Crystal & Case & Method & Remark & Equilibrium charge state for any Fermi level position in the Si gap [e] \\
\hline
O dangling bond (backed by one Si) with added F near the interface of SiO2 on Si(001) (model 3) & depth in a-SiO2 = 5.4 Å, relative to interface 1 & HSE06 & one site in one model; shallow levels aren't counted; a lower structure may be missing; the passivant doesn't stay bonded at the defect; the defect moves or rebonds away from this site & -1 \\